First-principles data

* non-crystalline In2O3, metal atom (of those within 4 Å) whose 1s level changes most at an O vacancy (charge +2): LAK ΔSCF on r²SCAN geometries (remark: not checked against measurements; a learned potential made the glass; without the cell's charged background, about 0.2 eV higher per unit of positive charge; some sites aren't minima in HSE06; some sites include a lasting rearrangement of the glass) core-level In 3d binding-energy shift (relative to its element's mean in the defect-free film, mean over 29 sites where that is In) 0.36 eV, core-level In 3d binding-energy shift (relative to its element's mean in the defect-free film, lowest of 29 sites where that is In) -0.19 eV, core-level In 3d binding-energy shift (relative to its element's mean in the defect-free film, highest of 29 sites where that is In) 0.85 eV, core-level In 3d binding-energy shift (relative to its element's mean in the defect-free film, mean over the 6 sites where it's bonded to 4 O) 0.42 eV, core-level In 3d binding-energy shift (relative to its element's mean in the defect-free film, mean over the 21 sites where it's bonded to 5 O) 0.33 eV